We ran r2SCAN meta-GGA on LN-type zinc metatitanate (+2.4% axial strain in the [0001] direction) and found that its atomic volume is 10 Å³ per atom.
We ran DFT (PBEsol) on cubic AlIrZrMg (F-43m) and found that its atomic volume is 16 Å³ per atom.